DFT results

| compound | symmetry | case | functional | result |
|---|---|---|---|---|
| carbonyl sulfide | No. 160 | at 1 GPa | GW (G0W0 from r2SCAN) | theoretical band gap 8.4 eV |
| cesium tribromide | No. 166 | - | hybrid DFT (HSE06) | volume 60 Å³ per atom |